tetragonal RuPdSi4 (space group P4/mmm, tetragonal)
functional: PET-OMat-S (machine-learned potential)
remark: without LO-TO splitting
highest Γ-point phonon frequency: 340 1/cm